Computed values

MACE-MPA-0 (machine-learned potential) run on Zr6NO (space group R32, #155), sulfur dopant on an oxygen site, 1 of 4 replaced (remark: doubtful: a label or description may not fit the structure that was computed) finished: substitution energy = 2.82 eV
DFT-PBEsol run on PdV5 (space group C2/m, #12), chromium dopant on a vanadium site (site 2 of 3), 1 of 20 replaced finished: substitution energy = 0.28 eV
DFT-HSE06 run on phi-In2Ag, lithium dopant on an indium site, 1 of 16 replaced finished: substitution energy = -0.37 eV
SevenNet-l3i5 (machine-learned potential) run on PtBa2Si (space group Amm2, #38), strontium dopant on a barium site (next to 6 Ba, 3 Pt and 4 Si), 1 of 16 replaced (remark: doubtful: it relaxed to a cell whose proportions differ from the given one's by over 8%) finished: substitution energy = 0.02 eV
SCAN+rVV10 run on InGa3N2As2 (space group R3m), P substituting for N (next to 3 Ga and 1 In), 1 in 8 (remark: doubtful: it includes the strain energy of another functional's geometry) finished: substitution energy = -1.11 eV
DFT-r2SCAN run on ZnSr2O3 (space group Immm, #71), phosphorus dopant on an oxygen site (next to 1 Zn), 1 of 15 replaced finished: substitution energy = 5.46 eV
DFT-r2SCAN run on PtCo2Ir (space group P4/nmm, #129), copper dopant on a platinum site, 1 of 8 replaced finished: substitution energy = 0.19 eV
DFT-PBEsol run on HfNb2B4 (space group Immm), C substituting for B (9-fold site), 1 in 20 finished: substitution energy = 1.60 eV